DFT results

## bare Pt(111) surface, surface Pt atom (bonded to 9 Pt, and to Ru of the adsorbate; 0.2 Å above the adsorbate-free surface's top heavy atom) beside the adsorbed product of the step RuCp2 → C10H9Ru* + H* (RuCp2 dissociates at a C-H bond of a ring), 0.94 nm⁻² coverage
r2SCAN+rVV10 results
remark: the program warned about the relaxation's electronic state; the product may have lower forms
minimum bond distance r_min(Pt–Pt): 2.77 Å
Pt-Pt bond length (max): 2.94 Å
d(Pt–Ru_ads): 3.03 Å